Computed values

HfTiAg2 (space group Pmm2), SL with (m, n) = (3, 3)
functional: LDA
remark: doubtful: it includes the strain energy of another functional's geometry
ΔHf: -0.10 eV atom⁻¹

TiIr2 (space group C2/m)
functional: HSE06
ΔHf: -0.89 eV atom⁻¹

PdAu2Se (space group Cmcm)
functional: PET-OMAD-S (machine-learned potential)
ΔHf: 0.01 eV atom⁻¹

NbPd (space group P4/nmm)
functional: PET-MAD-S 1.6 (machine-learned potential)
ΔHf: -0.34 eV atom⁻¹

CrFeCoRu (space group I-4m2), SL with (m, n) = (1, 1)
functional: RPA@PBEsol
remark: doubtful: it includes the strain energy of another functional's geometry
ΔHf: 0.13 eV atom⁻¹

Ca6Mg2CN (space group P4/mmm), 2 + 2 superlattice
functional: PET-MAD-S 1.6 (machine-learned potential)
ΔHf: -0.19 eV atom⁻¹

TiBr2I2 (space group Cmmm)
functional: r2SCAN+D3(BJ)
ΔHf: -1.29 eV atom⁻¹

La2Ni4InPb (space group P2/m), SL with (m, n) = (2, 2)
functional: PBEsol
ΔHf: -0.40 eV atom⁻¹

Mg2LiY (space group P4/mmm), 3 + 3 superlattice
functional: PBEsol
ΔHf: -0.07 eV atom⁻¹

PbMgSnTe3 (space group P3m1)
functional: PBEsol
ΔHf: -0.48 eV atom⁻¹

MgMnSe2 (space group P4/mmm), SL with (m, n) = (1, 1)
functional: rSCAN
remark: not the ground state
ΔHf: -1.16 eV atom⁻¹

InAl2NAsP (space group Pm), SL with (m, n) = (1, 1)
functional: optB88-vdW
remark: doubtful: it includes the strain energy of another functional's geometry
ΔHf: -0.48 eV atom⁻¹